First-principles data

Cu_Hf in hafnium zirconate (Pc) (polar orthorhombic phase, Hf and Zr in alternate (001) planes, charge +1, spin 2, about C1 symmetry, nucleus: O with 1 Cu at 1.98 Å, 2 Zr at 2.14 to 2.34 Å and 1 Hf at 2.24 Å, 1.98 Å from the atom with the most spin) was studied in r²SCAN on HSE06 geometries (remark: this charge is never the stable one; a lower, rearranged state exists), where its CQ(¹⁷O) equals -4.13 MHz and its Voronoi spin population of the atom equals 0.191 electrons.